DFT results

| Formula | Symmetry | Case | Theory | Remark | Result |
|---|---|---|---|---|---|
| TaMo | C2/m | (010) surface, 4.5 Å film | DFT (r2SCAN) | - | density of states within about 0.2 eV of the Fermi level 1.312 states/eV per atom |
| ordered Ta₂.₅Nb₁.₅N₃ | C2/m | - | TM | doubtful: it includes the strain energy of another functional's geometry | formation energy -1.0 eV/atom |
| In₅Ga₂As₇ | P1 | neutral antisite Ga on the In sublattice (site 5 of 5), relative to the pure elements, supercell of 28 atoms | DFT (r2SCAN) | - | formation energy -0.1 eV |
| ReO3-type WO₃ | - | Ir atom occupying a W lattice site, 1 in every 8 substituted | PBEsol+SOC | doubtful: the moment doesn't fit the electron count, so bands are partly filled on this k-mesh | net spin moment of the cell 1.859 μB; largest spin moment on one atom 0.697 μB; largest orbital moment on one atom, in size 0.200 μB |